DFT results

formula	space group	case	method	remark	result
OH-terminated α-quartz SiO2(0001) with 9.7 geminal OH groups per nm²	-	ordered monolayer of the silanetriol C4H12O3Si (O-H* + R-Si(OH)3 → O-Si(OH)2R* + H2O, R = butyl), 4.87 molecules per nm², 1 per cell	r2SCAN+rVV10 on rev-vdW-DF2 geometries	this kind of calculation missed its lab check; such changes were mostly too negative; the silanes aren't cross-linked; includes a rearrangement of the surface	change in work function on coating (the step in the vacuum level, with no band bending) -1.42 eV
low-density amorphous InGaZnO4 (5.53 g/cm³)	-	O atom (bonded to 1 In, 1 Ga and 1 Zn; 3.46 Å from the defect) at an O vacancy (charge +2; the missing O was bonded to 1 In, 2 Ga and 1 Zn; nearest metals Ga at 2.1 Å, Ga at 2.2 Å, In at 2.5 Å, Zn at 2.8 Å and Ga at 3.7 Å)	r2SCAN	not checked against measurements; a learned potential made the glass; without the cell's charged background, about 0.2 eV higher per unit of positive charge; with the core hole its sign may differ	initial-state O 1s binding-energy shift (relative to its element's mean in the defect-free film) 0.16 eV; initial-state O 1s binding-energy shift (relative to the same atom without the defect) 0.09 eV
single F-for-O substitution in an amorphous oxide with cation composition In:Ga:Zn = 2:3:1	-	-	HSE06 (relaxed in HSE06)	a learned potential made the glass; not checked against measurements; some of its traps are shallow in r2SCAN, and may ionise in a larger cell	standard deviation over sites of the transition level (+1/-1) 0.40 eV
the gas-phase protolysis NiCp2 + CH3OH → Ni(CH3O)Cp + CpH	-	-	ωB97M-V//ωB97X-D3(BJ)	-	Eckart tunneling factor at the highest transition state (100 °C) 1; Eckart tunneling factor at the highest transition state (200 °C) 1; Eckart tunneling factor at the highest transition state (300 °C) 1; Eckart tunneling factor at the highest transition state (400 °C) 1
cubic AlP	-	Na_i, in the growth that favours it most, with chemical potentials relative to the elements of -0.32 eV for Na	r2SCAN with HSE06 band edges	a lower state may be missing; not checked against measurements	formation energy with Fermi level at valence band top (charge +1) 0.16 eV; formation energy with Fermi level in mid gap 1.30 eV
W_1 on Ru(10-10)	-	-	transition-state theory on r2SCAN+rVV10 with PBEsol's prefactor	this method missed its lab check on barriers; the slab's magnetism may be an artefact; the prefactor is assumed, and may be tenfold off	rate per path of exchange with a surface atom (25 °C) 1.7e-14 s⁻¹; rate per path of exchange with a surface atom (100 °C) 3.2e-09 s⁻¹; rate per path of exchange with a surface atom (250 °C) 0.0033 s⁻¹; rate per path of exchange with a surface atom (400 °C) 7.1 s⁻¹
zincblende Al0.75Sc0.25N with 4.17% Gd cation substitution	-	stress-free, one quasi-random Al34Sc12Gd2N48 cell	HSE06 on r2SCAN+rVV10 geometries	this method missed its lab check; 4f levels left out	theoretical band gap (counting any defect levels) 3.88 eV
reaction Ni(Me-amd)2(g) + 3 SiH2Cl2(g) → NiSi(s) + 2 CH3NC(CH3)NCH2(g) + 2 SiHCl3(g) + 3 H2(g)	-	Me-amd: N,N'-dimethylacetamidinate	rev-vdW-DF2	this method missed its lab check, putting depositions too far uphill	electronic reaction energy 0.56 eV; reaction free energy with each gas at 1 bar (200 °C) -1.56 eV; reaction free energy with each gas at 1 bar (300 °C) -1.92 eV; reaction free energy with each gas at 1 bar (400 °C) -2.29 eV
CaBe2Ge2-type Ir2LaSi2	-	r2SCAN structure	LAK + Boltzmann transport with a constant mean free path	the same calculation in r2SCAN missed its lab check; so anisotropic that a polycrystal's value can lie far from the mean	apparent carrier density from the size of the mean Hall coefficient at 295 K 2.39 ×10²² cm⁻³; Hall mobility at 295 K per nm of mean free path 1.73 cm²/(V s)
SiH2F2 on the Si-terminated IrSi(011) surface (axes b < a < c)	-	-	optB88-vdW//rev-vdW-DF2	the same calculation in rev-vdW-DF2 missed its lab check on binding energies; some starts fell apart, so it may be short-lived	harmonic free energy of adsorption at 10 Pa (200 °C) 0.76 eV; harmonic free energy of adsorption at 10 Pa (300 °C) 0.97 eV; harmonic free energy of adsorption at 10 Pa (400 °C) 1.18 eV
SnO2 (P42/mnm) with Cl on 3.12% of the O sites (1.7×10²¹ cm⁻³)	-	periodic array of neutral dopants, at the undoped r2SCAN lattice, site symmetry mm2, no spin-orbit coupling	LAK on r2SCAN geometries	not checked against measurements; another form is close in energy, and other methods may prefer it	band velocity relative to the undoped band's (corrected for the array's band folding, at the Fermi surface) 0.97; spectral weight kept by the unfolded band (at the Fermi surface) 96 %; share of the band on Cl (at the Fermi surface) 1.8 %; share of the band on the replaced atom before doping (at the Fermi surface) 1.4 %
Al7ScN8	Cm, no. 8	Si_Sc, an ordered alloy, with the pure elements as reservoirs	r2SCAN with HSE06 band edges	not checked against measurements	formation energy with Fermi level in mid gap 0.00 eV; most stable charge with Fermi level in mid gap 1 e
gas-phase reaction RuO4 → RuO3 + O	-	-	r2SCAN-D4//PBE0-D3(BJ)	not checked against measurements	reaction enthalpy at 298 K 452.6 kJ/mol
a-InGaZnO (In:Ga:Zn = 1:3:6)	-	Ga atom (bonded to 4 O at 1.80 to 1.87 Å) (the 2nd highest in coupling of 4 such), defect-free, quenched sample 3	r2SCAN with semicore states	such values missed their lab check; a learned potential made the glass	quadrupole coupling C_Q of ⁷¹Ga 20.1 MHz
Ir	Fm-3m, no. 225	random distribution of Cu on the Ir sublattice, 2.9 per 100 lattice sites	r2SCAN on PBEsol geometries	-	rough share of the projected density of states at the Fermi level (on Ir) 98 %; rough share of the projected density of states at the Fermi level (on Cu) 2 %
the gas-phase dissociative electron attachment e⁻ + SeMe(SH) → Se(SH)⁻ + CH3	-	-	r2SCAN-D4//ωB97X-D3(BJ)	not checked against measurements	thermochemical threshold energy at 0 K 0.31 eV
(111) fcc Cu/(0001) C40 VSi2 heterojunction	-	listed from the bottom up, matched at 3:1 surface cells, strained by up to 1.7%, close-packed rows parallel	r2SCAN + Landauer transport	this method missed its lab check on sharp joins of pure metals; an idealized interface; its magnetic state is unsure	specific resistance 3.54 fΩ m²; mean electron reflection probability (incident from the lower Cu) 82.8 %; mean electron reflection probability (incident from the upper VSi2) 53.6 %; Landauer conductance per area 0.1924 ×10¹⁵ S/m²
TiO2 (structure type α-PbO2) with Ce-for-Ti substitution at a level of 4 Ce per 8 f.u.	-	one quasi-random cell, stress-free, space group P1	r2SCAN+rVV10	not checked against measurements; the α-PbO2-type cell is probably only metastable; the α-PbO2-type cell is partly reconstructed; the α-PbO2-type cell's phonons weren't tested	mean bond length of Ti 1.941 Å; effective coordination number of Ti 5.1; mean bond length of Ce 2.276 Å; effective coordination number of Ce 6.5
diamond cubic Si	Fd-3m, no. 227	Os_i, charge 0, spin 1, about Td symmetry, nucleus: Si with 4 Si at 2.36 Å, 6.08 Å from the atom with the most spin, mean of 24 alike	PBEsol on HSE06 geometries	the isotropic part lacks core polarization	isotropic ²⁹Si hyperfine coupling a -3.09 MHz; axial ²⁹Si hyperfine coupling b (A∥ = a + 2b) -0.43 MHz
wurtzite AlN with La on 16.7% of the cation sites, with the dopants filling adjacent basal planes in turn	-	stress-free, Al40La8N48 cell	HSE06	this method missed its lab check	theoretical band gap (counting any defect levels) 2.78 eV
GaAs(110) surface with every topmost Ga capped by one OH and every topmost As by one H	-	surface O atom (bonded to Ga, and to Hf of the adsorbate; level with the adsorbate-free surface's top heavy atom) beside the adsorbed product of the step O-H* + HfCl4 → O-HfCl3* + HCl, coverage 0.74 per nm²	r2SCAN on r2SCAN+rVV10 geometries	the surface is metastable, as it has a lower form; the product may have lower forms	Bader charge of O (ground state) -1.22 e; Bader charge of O (with the core hole, counting its charge) -0.74 e
initially bare Cu(110), after adsorbing 2.8 O per nm²	-	removal of one surface atom as CuO(g), 0.72 nm² cell	rev-vdW-DF2//r2SCAN+rVV10	not checked against measurements; a rebuilt layer, which a real surface needn't reach; an upper bound	removal energy (at the easiest site found, with any ligands taken from the surface) 5.69 eV
vacant O site near the boundary between non-crystalline HfO2 and non-crystalline In3GaZn2O8	-	6.4 Å into the amorphous In3GaZn2O8 from interface 1	HSE06	one site in one model; shallow levels aren't counted; a lower structure may be missing	stable charge across the gap of amorphous In3GaZn2O8 2 e
thermal ALD of Mo on Mo(110) from Mo(CH2CHCH2)4, then CH3OH	-	doses: 10 Pa for 2 s then 100 Pa for 10 s, with 5 s purges	a mean-field microkinetic model on rev-vdW-DF2 (worse than guessing on published processes)	this model missed its lab check; the precursor already loosens a ligand as it lands; the model has no sink for the precursor's carbon, so any that stays limits growth; saturation is unsure, as dense layers rebuild the surface; no growth of Mo, with solid C favoured; that may be false, as this functional puts deposition too far uphill	net Mo growth per cycle (100 °C) 0.00 atoms/nm²; net Mo growth per cycle (200 °C) 0.00 atoms/nm²; net Mo growth per cycle (300 °C) 0.00 atoms/nm²; net Mo growth per cycle (400 °C) 0.00 atoms/nm²
bare TiN(100) slab	-	reaction Hf(OiPr)4 → C12H27HfO4* + H* (by C-H scission, on the surface's metal atoms; Hf(OiPr)4 = tetraisopropoxohafnium), 1.78 nm² cell	r2SCAN+rVV10	-	Bader charge of the reacting Ti atom at the transition state 1.84 e; Bader charge of the reacting C atom at the transition state -0.26 e; Bader charge of the reacting H atom at the transition state -0.22 e
near-interface carbon interstitial in SiO2/4H-SiC(1-100)	-	1.1 Å into the amorphous SiO2 from interface 1, bonded to 1 C + 1 O at charge +2, bonded to 1 O + 2 Si at charge -2	r2SCAN	one site in one model; one charge is only metastable; includes a wider rearrangement of the stack; the defect moves or rebonds away from this site; the same calculation in HSE06 missed its lab check	transition level above valence band of 4H-SiC (-1/-2) 2.96 eV
pristine Si0.5Ge0.5(100) with tilted dimers in a p(2×2) arrangement	-	AsH3 adsorbed, 1.22 nm² cell, gas at 10 Pa	transition-state theory on rev-vdW-DF2//r2SCAN+rVV10	not checked against measurements; one random arrangement of the alloy	log10 of the equilibrium fractional coverage by the intact molecule, ignoring reactions (250 °C) -4.9
amorphous TiO2 with 4.1 OH per nm²	-	reaction O-H* + HfCl4 → O-HfCl3* + HCl at a full inhibitor layer of butylphosphonic acid (bound by BuPO3H2 + OH* → PC4H10O3* + H2O; 3.4 per nm²), less one molecule per cell,, 1.46 nm² cell	ωB97M-V//r2SCAN+rVV10	not checked against measurements; from a constrained structure, not a true saddle; one patch of a glass that a learned potential made; the products lie above the transition state; the reference layer relaxed to a lower form	transition-state energy (relative to the separated reactants) 0.60 eV; shift of the transition-state energy by the inhibitor (inhibited less uninhibited surface, each at its best site) 2.04 eV
wurtzite AlN co-doped with B (4.17% of cation sites) and La (4.17% of cation sites)	-	stress-free, one quasi-random Al44B2La2N48 cell, single domain	r2SCAN+rVV10	-	clamped-ion piezoelectric constant e33 -0.49 C/m²; internal-strain part of the piezoelectric constant e33 2.06 C/m²; clamped-ion elastic constant C33 463 GPa
TiSi2	Fddd	neutral Ti vacancy, removed Ti referred to the pure element	r2SCAN	not checked against measurements	formation energy 4.17 eV
one zinc atom incorporated on the molybdenum sublattice of Mo3Si at 2.4 Å below the silicon-terminated (110) face	-	-	RPBE on rescaled rev-vdW-DF2 geometries	the same calculation in rev-vdW-DF2 missed its lab check on pure metals	substitution energy (Zn taken from solid Zn, Mo returned to solid Mo) 1.49 eV; segregation energy (from the like site 4.1 Å deep, negative if this site is favored) -0.18 eV
gaseous SnI⁺	-	singlet, cation of: tin monoiodide	ωB97X-D3(BJ)	-	Sn-I distance 2.548 Å